{"formula": "the gas-phase reaction ScCp2Cl → ScCp2 + Cl", "xc": "a collision-limit estimate on r²SCAN-D4//PBE0-D3(BJ) with Lindemann falloff", "remark": "not checked against measurements", "log10(k_max / s⁻¹) at 300 °C in 100 Pa N2, with k_max an upper bound on the rate constant": -27.2}
{"formula": "gas-phase reaction HfCpCl3 → HfCl3 + Cp", "xc": "a collision-limit estimate on CCSD(T)//PBE0-D3(BJ) with Lindemann falloff", "remark": "not checked against measurements", "log10(k_max / s⁻¹) at 300 °C in 100 Pa N2, with k_max an upper bound on the rate constant": -19.1}
{"formula": "the gas-phase reaction Ir(EtCp)(cod) → Ir(cyclo[C(CH2)CHCHCHCH])(cod) + CH3", "case": "cod: 1,5-cyclooctadiene", "xc": "a collision-limit estimate on r²SCAN-D4//PBE0-D3(BJ) with Lindemann falloff", "remark": "not checked against measurements", "log10(k_max / s⁻¹) at 300 °C in 100 Pa N2, with k_max an upper bound on the rate constant": -7.7}
{"formula": "gas-phase reaction SiI3N(C(CH3)(NCH(CH3)2))(CH(CH3)2) → SiI2N(C(CH3)(NCH(CH3)2))(CH(CH3)2) + I", "xc": "a collision-limit estimate on r²SCAN-D4//PBE0-D3(BJ) with Lindemann falloff", "remark": "not checked against measurements", "log10(k_max / s⁻¹) at 300 °C in 100 Pa N2, with k_max an upper bound on the rate constant": -4.1}